| Compound | Symmetry | Case | Functional | Remark | Result |
|---|---|---|---|---|---|
| diamond cubic Si | Fd-3m | As on Si's site next to In on Si's site, in its lowest form at each charge | DD-r²SCAN | - | minimum principal component of the elastic dipole tensor for q = 0 (positive = expansive) 7.9 eV; median of the three elastic dipole tensor eigenvalues for the defect with charge 0 (positive when the crystal tends to expand) 8.5 eV; maximum eigenvalue of the elastic dipole tensor P_ij for q = 0 (positive = expansive) 8.5 eV |
| theta-aluminum(III) oxide | C2/m | oxygen-site vacancy (VO), global-minimum configuration found for each charge state | HSE | the supercell may bias an open shell's anisotropy; not checked against measurements | P_min (q = -1, E_F at VBM), lowest principal value of the elastic dipole tensor P_ij (P > 0 for expansion) -2.9 eV; second-largest principal value of the elastic dipole tensor P_ij at q = -1 with the Fermi level at the valence band edge (positive sign for expansion) 1.6 eV; largest principal value of the elastic dipole tensor in charge state -1 with the Fermi level at the VBM (positive for lattice expansion) 5.4 eV |
| indium gallium zinc oxide (InGaZnO4) | P2/m | zinc–oxygen divacancy (VZn–VO), cation-ordered structure, lowest-energy configuration for each charge state | HSEsol | not checked against measurements | minimum principal component of the elastic dipole tensor for q = 0 (positive = expansive) -3.6 eV; median of the three elastic dipole tensor eigenvalues for the defect with charge 0 (positive when the crystal tends to expand) 0.7 eV; maximum eigenvalue of the elastic dipole tensor P_ij for q = 0 (positive = expansive) 6.0 eV |
| monoclinic gallium sesquioxide | - | zinc interstitial (Zn_i), ground-state configuration along the migration path | GGA-PBEsol | a rival form or path lies close; not checked against measurements | P_min (q = +2, E_F at VBM), lowest principal value of the elastic dipole tensor P_ij (P > 0 for expansion) 9.1 eV; second-largest principal value of the elastic dipole tensor P_ij at q = +2 with the Fermi level at the valence band edge (positive sign for expansion) 16.4 eV; largest principal value of the elastic dipole tensor in charge state +2 with the Fermi level at the VBM (positive for lattice expansion) 20.8 eV |